{"compound": "Ti4Hf3As4", "space_group": "Immm", "method": "r2SCAN meta-GGA", "avg. Im ε_inter for λ from 800 to 2500 nm": 31}